Formula  Symmetry  System  Functional  V/N [Å3/atom]
GeSiO4  No. 65  P = 3 GPa  PET-OMAD-S (machine-learned potential)  8.5
In6PAs4Sb  No. 146  uniaxial strain ∥ [1-100]: +0.5%  GGA-PBE  30.1